Calculated properties

bare Ru(0001), tetrakis(dimethylamido)titanium adsorbed on a full inhibitor layer of (dimethylamino)trimethylsilane (bound by SiMe3(NMe2) → SiC5H14N* + ½ H2; 1.9 per nm²), less one molecule per cell,, 1.57 nm² cell | r²SCAN+rVV10 | shortest distance from the molecule's N to the surface's Ru 2.18 Å | shortest distance from the molecule's Ti to the surface's Ru 2.72 Å | height of the precursor's Ti above the undisturbed layer's top heavy atom -2.2 Å | net Bader charge of the adsorbed molecule -0.13 e